| formula | space group | theory | remark | mixing energy relative to HfS2 and HfSe2 in the P-3m1 structure [meV/atom] |
|---|---|---|---|---|
| Hf2Se3S | P-3m1 | LDA | doubtful: it includes the strain energy of another functional's geometry | 3.439 |